Computed values

| Formula | Space group | System | Method | Remark | Result |
|---|---|---|---|---|---|
| cubic WN (tungsten mononitride) | Pm-3m | lanthanum impurity atoms dissolved, chemical potentials bounded by the elemental phases or spontaneous vacancy formation, competing compounds not considered | optB86b-vdW on r2SCAN geometries | not checked against measurements; a lower resting form isn't counted; this route is in doubt | equilibrium E_a for interstitial diffusion from the ground-state site, W-rich 5.57 eV; equilibrium E_a for interstitial diffusion from the ground-state site, N-rich 5.95 eV |
| ZrC | Fm-3m | dissolved Co, rich limits set by the pure elements or spontaneous vacancies, ignoring other compounds | RPBE on r2SCAN geometries | not checked against measurements | equilibrium E_a for interstitial diffusion from the ground-state site, Zr-rich 2.23 eV; equilibrium E_a for interstitial diffusion from the ground-state site, C-rich 2.09 eV |
| hexagonal Hf (hafnium) | P6_3/mmc | silicon impurity atoms dissolved | optB86b-vdW on r2SCAN geometries | the same calculation in r2SCAN missed its lab check | Q_int (equilibrium, from the most stable site) 2.48 eV |
| cubic HfC (hafnium carbide) | Fm-3m | tantalum impurity atoms dissolved, chemical potentials bounded by the elemental phases or spontaneous vacancy formation, competing compounds not considered | r²SCAN | not checked against measurements | equilibrium E_a for interstitial diffusion from the ground-state site, Hf-rich 11.93 eV; equilibrium E_a for interstitial diffusion from the ground-state site, C-rich 13.38 eV |
| trigonal W2C (ditungsten carbide) | P-31m | niobium impurity atoms dissolved, chemical potentials bounded by the elemental phases or spontaneous vacancy formation, competing compounds not considered | PBEsol on r2SCAN geometries | not checked against measurements | equilibrium E_a for interstitial diffusion from the ground-state site, W-rich 8.09 eV; equilibrium E_a for interstitial diffusion from the ground-state site, C-rich 8.19 eV |
| orthorhombic MoN (molybdenum mononitride) | Pnma | tantalum impurity atoms dissolved, chemical potentials bounded by the elemental phases or spontaneous vacancy formation, competing compounds not considered | r²SCAN | not checked against measurements; the perfect host can distort, which makes this less sure; this route is in doubt | equilibrium E_a for interstitial diffusion from the ground-state site, Mo-rich 10.68 eV; equilibrium E_a for interstitial diffusion from the ground-state site, N-rich 11.70 eV |
| WC | P-6m2 | dissolved Cd, rich limits set by the pure elements or spontaneous vacancies, ignoring other compounds | RPBE on r2SCAN geometries | not checked against measurements | equilibrium E_a for interstitial diffusion from the ground-state site, W-rich 9.69 eV; equilibrium E_a for interstitial diffusion from the ground-state site, C-rich 10.09 eV |
| cubic CoSi2 (cobalt disilicide) | Fm-3m | zinc impurity atoms dissolved, chemical potentials bounded by the elemental phases or spontaneous vacancy formation, competing compounds not considered | RPBE on r2SCAN geometries | not checked against measurements | equilibrium E_a for interstitial diffusion from the ground-state site, Co-rich 3.53 eV; equilibrium E_a for interstitial diffusion from the ground-state site, Si-rich 3.19 eV |
| tetragonal MoSi2 (molybdenum disilicide) | I4/mmm | chromium impurity atoms dissolved, chemical potentials bounded by the elemental phases or spontaneous vacancy formation, competing compounds not considered | optB86b-vdW on r2SCAN geometries | not checked against measurements; may not be converged with the cell's size; this route is in doubt | equilibrium E_a for interstitial diffusion from the ground-state site, Mo-rich 5.97 eV; equilibrium E_a for interstitial diffusion from the ground-state site, Si-rich 7.35 eV |
| orthorhombic RhSi (rhodium silicide) | Pnma | tungsten impurity atoms dissolved, chemical potentials bounded by the elemental phases or spontaneous vacancy formation, competing compounds not considered | PBEsol on r2SCAN geometries | not checked against measurements | equilibrium E_a for interstitial diffusion from the ground-state site, Rh-rich 3.62 eV; equilibrium E_a for interstitial diffusion from the ground-state site, Si-rich 5.06 eV |
| orthorhombic IrSi (iridium monosilicide) | Pnma | tungsten impurity atoms dissolved, chemical potentials bounded by the elemental phases or spontaneous vacancy formation, competing compounds not considered | RPBE on r2SCAN geometries | not checked against measurements | equilibrium E_a for interstitial diffusion from the ground-state site, Ir-rich 3.69 eV; equilibrium E_a for interstitial diffusion from the ground-state site, Si-rich 4.32 eV |
| TaC | Fm-3m | dissolved Re, rich limits set by the pure elements or spontaneous vacancies, ignoring other compounds | r²SCAN | not checked against measurements | equilibrium E_a for interstitial diffusion from the ground-state site, Ta-rich 9.49 eV; equilibrium E_a for interstitial diffusion from the ground-state site, C-rich 10.12 eV |
| cubic Ni3Si (trinickel silicide) | Pm-3m | niobium impurity atoms dissolved, chemical potentials bounded by the elemental phases or spontaneous vacancy formation, competing compounds not considered | r²SCAN | not checked against measurements; a lower, disordered structure isn't counted; this route is in doubt | equilibrium E_a for interstitial diffusion from the ground-state site, Ni-rich 6.94 eV; equilibrium E_a for interstitial diffusion from the ground-state site, Si-rich 5.62 eV |
| orthorhombic TiSi (titanium monosilicide) | Pnma | germanium impurity atoms dissolved, chemical potentials bounded by the elemental phases or spontaneous vacancy formation, competing compounds not considered | PBEsol on r2SCAN geometries | not checked against measurements | equilibrium E_a for interstitial diffusion from the ground-state site, Ti-rich 7.26 eV; equilibrium E_a for interstitial diffusion from the ground-state site, Si-rich 5.55 eV |